First-principles data

DFT-r2SCAN run on TaNb5Ru2 (I4/mmm) finished: V/N = 16.9 Å^3/atom
DFT-r2SCAN run on ordered In₀.₂Al₀.₈N (Imm2), -2% (001) biaxial strain finished: total energy per atom referenced to zero strain = 8.242 meV/atom, average of the two in-plane principal stresses (tension taken as positive) = -5.826 GPa
mBJ run on Hf2PbSiO8 (Cmm2) finished: hole effective mass (harmonic mean over directions) = 2.547 m0
MS0 run on HfAu₂Zn (Fm3̄m) finished: near-Fermi-level density of states (DOS, window half-width ≈ 0.2 eV) = 0.394 states/eV per atom, average Fermi velocity = 7.686 10⁵ m/s
PET-OMAD-S (machine-learned potential) run on MoSi2-type Ti2Pd (I4/mmm), -2.25% uniaxial strain along [100] finished: total energy per atom referenced to zero strain = 1.688 meV/atom, uniaxial stress (tension positive) = -1.177 GPa
DFT-HSE06 run on PtAu (P4/nmm), 2/2 superlattice finished: calculated bandgap energy = 0.00 eV [observed: Au0.5Pt0.5 (alloy): band gap = 0 eV (metallic, no gap)]
DFT-HSE06 run on SiSb2S4 (R-3m) finished: calculated bandgap energy = 0.62 eV
DFT-HSE06 run on Mg3ZnSeTe3 (Cm), +0.75% biaxial strain in the (100) plane finished: longest Se–neighbour distance in the first coordination sphere = 2.652 Å, (100) out-of-plane strain = -0.541 %
r2SCAN+SOC run on Ti₃NbAl₂N₂ (P3m1) finished: V/N = 13.3 Å^3/atom
EAM (force field) run on TiAg₂ (P4/nmm) finished: V/N = 17.5 Å^3/atom
DFT-PBEsol run on Ga₂Al₂N₃P (P3m1), +1.6% uniaxial strain parallel to [11̄00] finished: a = 3.325 Å, unit cell dimension c = 10.91 Å, calculated density = 4.279 g/cm^3, mean distance to the closest neighbouring atom = 1.982 Å, smallest first-neighbour distance of phosphorus = 2.209 Å, longest P–neighbour distance in the first coordination sphere = 2.377 Å
DFT-r2SCAN run on PdNiSn₄ (P4/mmm), at 4 GPa finished: V/N = 20.6 Å^3/atom
DFT-PBEsol run on Na₂LiTaS₄ (P4̄2m), -1% uniaxial strain parallel to [100] finished: V/N = 35.3 Å^3/atom
DFT-PBEsol run on Zr₆ScGa₂C₃ (C2/m) finished: near-Fermi-level density of states (DOS, window half-width ≈ 0.4 eV) = 0.792 states/eV per atom, G_VRH = 41.05 GPa, VRH-averaged elastic modulus E = 109.9 GPa, ν_VRH = 0.339, longitudinal wave velocity of the polycrystalline aggregate = 5.179 km s⁻¹, transverse acoustic velocity vT in polycrystalline form = 2.558 km s⁻¹
revPBE0 run on LiNbIrTl (F-43m) finished: calculated bandgap energy = 1.98 eV
PBEsol+U run on Ag₂SiS₃ (Cmc2₁) finished: hole effective mass (harmonic mean over directions) = 0.750 m0